Q: What does r²SCAN give for Si substituting for Sc at the Σ11 (113)[1-10] symmetric tilt grain boundary in L12 Al3Sc (one solute atom per 1.11 nm²) (remark: not checked against measurements)?
A: The lowest segregation energy, referenced to a substitutional site in bulk Al<sub>3</sub>Sc (negative values favour segregation) is -1.36 eV.